Computed values

r2SCAN+rVV10 gives the reaction Si-Si + H2S → Si-SH + H-Si of one molecule with one Si-Si bond in hydrogenated amorphous silicon (a-Si:H) containing 10% hydrogen (H12Si108 supercell) (at one 2.29 Å bond picked as typical, with the attacked Si bonded to 1 H and 3 Si, and the leaving Si to 4 Si at angles of 103°, 113° and 123° to the bond, with the molecule beside it, before it reacts) (remark: a learned potential made the glass) a Si···Si separation between the attacked centre and the departing atom of 2.29 Å, an interatomic distance from the attacked Si center to the S of the reacting molecule of 4.43 Å, a S–H distance (S from the molecule, H the transferred atom) of 1.34 Å and a distance of the transferred hydrogen atom from the leaving silicon atom of 4.84 Å.